Computed values

Within DFT-PBE, a (100)-oriented surface of stishovite (SiO2) (space group P42/mnm, tetragonal) (t_film = 8.5 Å) is found to have a mean distance to the closest neighbouring atom of 1.743 Å, a slab thickness between the outermost nuclei of 8.147 Å and a min. internuclear distance of 1.698 Å. Within DFT-PBE, FeB-type YNi(001) (t_film = 5.5 Å) is found to have a mean distance to the closest neighbouring atom of 2.566 Å, a slab thickness between the outermost nuclei of 4.130 Å and a min. internuclear distance of 2.494 Å. rhombohedral Sb(0001) (space group R-3m, rhombohedral) (t_film = 11.0 Å) was studied in DFT-r2SCAN, where its mean distance to the closest neighbouring atom equals 2.929 Å, its slab thickness between the outermost nuclei equals 9.262 Å and its min. internuclear distance equals 2.924 Å. Within DFT-PBEsol, the (11-20) surface of Cu2InGaO4 (space group P-3m1) (7.8 Å film) is found to have a mean distance to the closest neighbouring atom of 1.883 Å, a slab thickness between the outermost nuclei of 6.614 Å and a min. internuclear distance of 1.815 Å. Within PBE+D3(BJ), a nanosheet of SbTaSe4 (space group Cm, monoclinic) (3-layer slab) is found to have a mean distance to the closest neighbouring atom of 2.616 Å, a height difference Δz between the highest and lowest atoms of 15.83 Å and an average spacing between neighboring layers of 6.195 Å. orthorhombic CoTe2(010) (space group Pnnm, orthorhombic) (t_film = 15.7 Å) was studied in DFT-PBE, where its mean distance to the closest neighbouring atom equals 2.536 Å, its slab thickness between the outermost nuclei equals 14.58 Å and its min. internuclear distance equals 2.446 Å. The (110) surface of CoRh (space group P4/mmm) (3.8 Å film) was studied in DFT-PBE (remark: doubtful), where its mean distance to the closest neighbouring atom equals 2.413 Å, its slab thickness between the outermost nuclei equals 1.814 Å and its min. internuclear distance equals 2.319 Å. thortveitite-type Mg2As2O7(110) (t_film = 15.5 Å) was studied in DFT-PBE, where its mean distance to the closest neighbouring atom equals 1.764 Å, its slab thickness between the outermost nuclei equals 14.77 Å and its min. internuclear distance equals 1.685 Å. A nanosheet of HfS2 (space group P63/mmc, hexagonal) (2-layer slab) was studied in rev-vdW-DF2, where its mean distance to the closest neighbouring atom equals 2.562 Å, its height difference Δz between the highest and lowest atoms equals 9.312 Å and its average spacing between neighboring layers equals 6.178 Å. Ni3Sn4(001) (space group C2/m, monoclinic) (t_film = 10.2 Å) was studied in DFT-PBE, where its mean distance to the closest neighbouring atom equals 2.574 Å, its slab thickness between the outermost nuclei equals 8.280 Å and its min. internuclear distance equals 2.498 Å. Sc5GaN6(100) (space group C2/m, monoclinic) (t_film = 6.8 Å) was studied in DFT-PBE, where its mean distance to the closest neighbouring atom equals 2.175 Å, its slab thickness between the outermost nuclei equals 4.383 Å and its min. internuclear distance equals 2.159 Å. AgGaO2(11-20) (space group P3m1, trigonal) (t_film = 9.3 Å) was studied in DFT (LDA) (remark: doubtful: the cells may differ in a second way, such as a distortion that only some of them made, so their differences needn't come from the stated change), where its mean distance to the closest neighbouring atom equals 1.946 Å, its slab thickness between the outermost nuclei equals 8.479 Å and its min. internuclear distance equals 1.783 Å. ordered InP0.5As0.5(11-20) (space group R3m, rhombohedral) (t_film = 4.2 Å) was studied in DFT-r2SCAN, where its mean distance to the closest neighbouring atom equals 2.529 Å, its slab thickness between the outermost nuclei equals 2.800 Å and its min. internuclear distance equals 2.485 Å. NaPb(110) (space group P4/mmm, tetragonal) (t_film = 7.1 Å) was studied in DFT-PBEsol, where its mean distance to the closest neighbouring atom equals 3.290 Å, its slab thickness between the outermost nuclei equals 5.376 Å and its min. internuclear distance equals 3.210 Å. Within DFT-PBE, rock salt TaC(110) (t_film = 4.8 Å) is found to have a mean distance to the closest neighbouring atom of 2.186 Å, a slab thickness between the outermost nuclei of 3.185 Å and a min. internuclear distance of 2.129 Å. A nanosheet of NbS2Cl2 (space group C2/m, monoclinic) (2-layer slab) was studied in PBE+D3(BJ), where its mean distance to the closest neighbouring atom equals 2.328 Å, its height difference Δz between the highest and lowest atoms equals 10.28 Å and its average spacing between neighboring layers equals 6.220 Å.